Q: What does PBEsol give for Al2InGaN4 (space group I-4)?
A: The bulk modulus is 180 GPa.